Simulation summary

| Crystal | System | Theory | Remark | Infrared intensity I⊥ (per cell, field perpendicular to the surface plane) [km/mol] |
|---|---|---|---|---|
| hydroxylated α-cristobalite SiO2(101) (single silanols, 4.9 OH/nm²) | band of the umbrella of CH3 bonded to Si (3 modes per cell) at the reacting site before the step O-SiMe3* + Al2Me6 → O-Al2Me5* + SiMe4 (earlier: SiMe3(NMe2) binds at O-H and loses NMe2 as HNMe2), lateral cell size 1.6 nm² | r2SCAN+rVV10 | not checked against measurements | 21 |